Calculated properties

At the r²SCAN+D3(BJ) level, NbVO5 in P21/m shows a nearest-neighbor distance averaged over V atoms of 1.650 angstrom and a nearest-neighbor distance averaged over Nb atoms of 1.703 angstrom.